First-principles data

Compound	System	Method	Remark	Intrinsic coercive field from the path's steepest slope (forward) [MV/cm]	Intrinsic coercive field from the path's steepest slope (backward) [MV/cm]
Pca2₁ ZrO2 with 3.12% Sr on cation sites, compensated by vacancies on 1.56% of O sites	(001) film at -2% biaxial strain, one quasi-random Zr31SrO63 cell, uniform polarization reversal with the polar and spacer layers swapping roles	LDA	the same calculation in r2SCAN+rVV10 missed its lab check; real films switch at far lower fields	10.2	7.1
wurtzite Al0.67Sc0.33N doped with 2.08% Y on the cation sites	stress-free, one quasi-random Al31Sc16YN48 cell, uniform polarization reversal through the layered hexagonal structure	PBEsol	the same calculation in r2SCAN+rVV10 missed its lab check; real films switch at far lower fields	8.9	9.3
Zn and Si co-doped wurtzite AlN (8.33% and 8.33% of cation sites, respectively)	(0001) film at 0% biaxial strain, one quasi-random Al40Zn4Si4N48 cell, uniform polarization reversal through the layered hexagonal structure	PBEsol	the same calculation in r2SCAN+rVV10 missed its lab check; real films switch at far lower fields	35.8	36.4
Pca2_1 HfO2:Si with 6.25% Si on the cation sublattice and 1.56% uncompensated O vacancies on the O sublattice	stress-free, one quasi-random Hf30Si2O63 cell, uniform polarization reversal with oxygen crossing the cation planes, through Pbcm	r2SCAN	the same calculation in r2SCAN+rVV10 missed its lab check; real films switch at far lower fields	21.9	20.1
wurtzite AlN with Y on 16.7% of the cation sites, with the dopants filling adjacent basal planes in turn	stress-free, Al40Y8N48 cell, uniform polarization reversal through the layered hexagonal structure	r²SCAN+rVV10	this method missed its lab check; real films switch at far lower fields	30.2	30.1
Pca2₁ Hf0.5Zr0.5O2 with 6.25% La on cation sites, compensated by vacancies on 1.56% of O sites	(111) film at -2% biaxial strain, one quasi-random Hf15Zr15La2O63 cell, uniform polarization reversal with oxygen crossing the cation planes, through Pbcm	r2SCAN	the same calculation in r2SCAN+rVV10 missed its lab check; real films switch at far lower fields	15.5	15.5
Gd–Ti co-doped polar o-phase ZrO2 (Pca2_1) with Gd on 6.25% and Ti on 3.12% of cation sites, compensated by vacancies on 1.56% of O sites	stress-free, one quasi-random Zr29Gd2TiO63 cell, uniform polarization reversal with oxygen crossing the cation planes, through Pbcm	PBEsol	the same calculation in r2SCAN+rVV10 missed its lab check; real films switch at far lower fields	13.9	15.0
polar Pca2₁ phase of HfO2 with 3.12 cat.% V and N on 1.56% of anion sites	stress-free, one quasi-random Hf31VO63N cell, uniform polarization reversal with the polar and spacer layers swapping roles	LDA	the same calculation in r2SCAN+rVV10 missed its lab check; real films switch at far lower fields	19.9	18.5
wurtzite AlN with Be on 4.17% of the cation sites and O on 4.17% of the anion sites	stress-free, one quasi-random Al46Be2N46O2 cell, uniform polarization reversal through the layered hexagonal structure	r2SCAN	the same calculation in r2SCAN+rVV10 missed its lab check; real films switch at far lower fields	31.9	32.4
polar orthorhombic (Pca21) Hf0.5Zr0.5O2 with Y on 12.5% of the cation sites, Ti on 6.25% of the cation sites and compensating vacancies on 3.12% of the O sites	stress-free, one quasi-random Hf13Zr13Y4Ti2O62 cell, uniform polarization reversal with oxygen crossing the cation planes, through Pbcm	LDA	the same calculation in r2SCAN+rVV10 missed its lab check; real films switch at far lower fields	17.3	22.8
In,Nb-codoped polar orthorhombic HfO2 (Pca2₁) with 6.25% In and 6.25% Nb on the cation sites	stress-free, one quasi-random Hf28In2Nb2O64 cell, uniform polarization reversal with the polar and spacer layers swapping roles	PBEsol	the same calculation in r2SCAN+rVV10 missed its lab check; real films switch at far lower fields	14.0	14.1
polar Pca2₁ phase of ZrO2 with 3.12 cat.% Gd and F on 1.56% of anion sites	stress-free, one quasi-random Zr31GdO63F cell, uniform polarization reversal with oxygen crossing the cation planes, through Pbcm	LDA	the same calculation in r2SCAN+rVV10 missed its lab check; real films switch at far lower fields	14.2	14.3
Ga,Ta-codoped polar orthorhombic Hf0.5Zr0.5O2 (Pca2₁) with 3.12% Ga and 3.12% Ta on the cation sites	stress-free, one quasi-random Hf15Zr15GaTaO64 cell, uniform polarization reversal with the polar and spacer layers swapping roles	r2SCAN	the same calculation in r2SCAN+rVV10 missed its lab check; another path to the same state is lower; real films switch at far lower fields	10.4	10.5
polar orthorhombic (Pca21) Hf0.5Zr0.5O2 with Sc on 12.5% of the cation sites and Nb on 12.5% of the cation sites	stress-free, one quasi-random Hf12Zr12Sc4Nb4O64 cell, uniform polarization reversal with the polar and spacer layers swapping roles	r²SCAN+rVV10	this method missed its lab check; another path to the same state is lower; real films switch at far lower fields	13.2	13.5
wurtzite AlN with La on 8.33% of the cation sites	stress-free, one quasi-random Al44La4N48 cell, uniform polarization reversal through the layered hexagonal structure	r²SCAN+rVV10	this method missed its lab check; real films switch at far lower fields	32.3	31.9
Pca2₁ ZrO2 with 3.12% Mg on cation sites, compensated by vacancies on 1.56% of O sites	(111) film at -2% biaxial strain, one quasi-random Zr31MgO63 cell, uniform polarization reversal with the polar and spacer layers swapping roles	r²SCAN+rVV10	this method missed its lab check; real films switch at far lower fields	7.8	5.1
polar orthorhombic (Pca21) ZrO2 with Lu on 6.25% of the cation sites and Nb on 6.25% of the cation sites	stress-free, one quasi-random Zr28Lu2Nb2O64 cell, uniform polarization reversal with oxygen crossing the cation planes, through Pbcm	PBEsol	the same calculation in r2SCAN+rVV10 missed its lab check; real films switch at far lower fields	14.4	14.4
wurtzite Ga0.75Sc0.25N with B on 4.17% of the cation sites	stress-free, one quasi-random Ga34Sc12B2N48 cell, uniform polarization reversal through the layered hexagonal structure	LDA	the same calculation in r2SCAN+rVV10 missed its lab check; real films switch at far lower fields	22.5	22.7
polar orthorhombic (Pca21) HfO2	(101) film at -1% biaxial strain, uniform polarization reversal with the polar and spacer layers swapping roles	r2SCAN	the same calculation in r2SCAN+rVV10 missed its lab check; real films switch at far lower fields	11.8	12.0
Pca2₁ HfO2 with 3.12% Mg on cation sites, compensated by vacancies on 1.56% of O sites	(111) film at -2% biaxial strain, one quasi-random Hf31MgO63 cell, uniform polarization reversal with oxygen crossing the cation planes, through Pbcm	r²SCAN+rVV10	this method missed its lab check; real films switch at far lower fields	16.5	17.1
wurtzite Ga0.75Sc0.25N doped with 4.17% Gd on the cation sites	stress-free, one quasi-random Ga34Sc12Gd2N48 cell, uniform polarization reversal through the layered hexagonal structure	LDA	the same calculation in r2SCAN+rVV10 missed its lab check; real films switch at far lower fields	22.3	22.2
Gd,Ta-codoped polar orthorhombic ZrO2 (Pca2₁) with 3.12% Gd and 3.12% Ta on the cation sites	stress-free, one quasi-random Zr30GdTaO64 cell, uniform polarization reversal through the tetragonal structure	r2SCAN	the same calculation in r2SCAN+rVV10 missed its lab check; real films switch at far lower fields	9.7	9.6
polar orthorhombic (Pca21) HfO2 with Nb on 6.25% of the cation sites and N on 3.12% of the anion sites	stress-free, one quasi-random Hf30Nb2O62N2 cell, uniform polarization reversal with the polar and spacer layers swapping roles	r2SCAN	the same calculation in r2SCAN+rVV10 missed its lab check; real films switch at far lower fields	19.4	17.0
polar orthorhombic (Pca21) ZrO2 with Be on 6.25% of the cation sites and compensating vacancies on 3.12% of the O sites	stress-free, one quasi-random Zr30Be2O62 cell, uniform polarization reversal with oxygen crossing the cation planes, through Pbcm	LDA	the same calculation in r2SCAN+rVV10 missed its lab check; real films switch at far lower fields	18.0	21.1